Computed values

At the WC level, tetragonal AgTi4 (space group I4/mmm) (on the lattice of AgAl4) shows a DOS near E_F (about ±0.2 eV) of 1.227 states/eV per atom.
At the GGA-PBEsol level, LaHTe2 (space group P21/m) (remark: doubtful) shows a reciprocal of the direction-averaged inverse hole effective mass of 0.641 m_0.